{"formula": "Sr2CdO3(001) surface", "sg": "Immm", "case": "10.4-Å-thick slab", "xc": "DFT-PBEsol", "electron affinity [eV]": 1.56}
{"formula": "CoGa2Al6", "sg": "P31m", "case": "neutral aluminum-on-gallium antisite, 54-atom simulation cell, with respect to the elemental phases", "xc": "vdW-DF2", "energy of formation [eV]": -0.13}
{"formula": "In5N3As2(11-20) surface", "sg": "R-3m", "case": "3.5-Å-thick slab", "xc": "DFT (r2SCAN)", "surface energy γ [J/m^2]": 0.30}
{"formula": "1T-TiTe2", "case": "2D sheet, 1L nanosheet", "xc": "r2SCAN+D3(BJ)", "cleavage energy [J/m^2]": 0.42}
{"formula": "Mg4IrPtIn2", "sg": "P-6m2", "xc": "HSE12", "average DOS within approximately ±0.2 eV of the Fermi level [states/eV per atom]": 0.410}
{"formula": "CoCr2Se4(110) surface", "sg": "C2/m", "case": "10.2-Å-thick slab", "xc": "hybrid DFT (HSE06)", "computed electronic band gap [eV]": 0.00}
{"formula": "Hf2ZnIn(110) surface", "sg": "P4/mmm", "case": "10.7-Å-thick slab", "xc": "MS-PBEl", "workfunction [eV]": 3.89}
{"formula": "MgCd3Zn2O6", "sg": "R3", "case": "silver on the cadmium site, 1 of 12 replaced", "xc": "DFT (r2SCAN)", "net μ_spin per cell [Bohr magnetons]": 1, "highest spin moment of any atom [Bohr magnetons]": 0.305}
{"formula": "NiAuIn2(11-20) surface", "sg": "P-3m1", "case": "6.2-Å-thick slab", "xc": "AM05", "workfunction [eV]": 4.04}
{"formula": "ScIn2CrO6", "sg": "R3", "xc": "PBEsol+U+SOC", "total magnetic moment per atom [μB/atom]": 0.30}
{"formula": "Hf2ZrN", "sg": "Pnna", "case": "neutral interstitial zirconium, 32-atom simulation cell, with respect to the elemental phases", "xc": "hybrid DFT (HSE06)", "remark": "doubtful: it includes the strain energy of another functional's geometry", "energy of formation [eV]": 4.71}
{"formula": "Cu3Au-type VIr3(311) surface", "case": "3.4-Å-thick slab", "xc": "HSE12s", "average DOS within approximately ±0.2 eV of the Fermi level [states/eV per atom]": 0.706}
{"formula": "ScRh3", "sg": "Pm-3m", "case": "(111) surface, 9.0 Å film", "xc": "DFT-PBEsol", "workfunction [eV]": 4.42}
{"formula": "Ta2FeB2", "sg": "P4/mbm", "xc": "HSE12", "average DOS within approximately ±0.4 eV of the Fermi level [states/eV per atom]": 0.191, "spin polarization near the Fermi level [%]": -6.75, "highest spin moment of any atom [Bohr magnetons]": 2.890}
{"formula": "Zr3InN2", "sg": "P63/mmc", "case": "P substituting for N, 1 in 12", "xc": "SevenNet-l3i5 (machine-learned potential)", "substitutional energy [eV]": 1.40}
{"formula": "Na15PbLi16S16", "sg": "I4mm", "xc": "HLE17", "highest spin moment of any atom [Bohr magnetons]": 0.321}